A two-dimensional (2D) nanosheet of SnPtS2Se2 (in-plane strain: +2.4%, biaxial) was studied in PBE, where its ionisation energy equals 5.70 eV.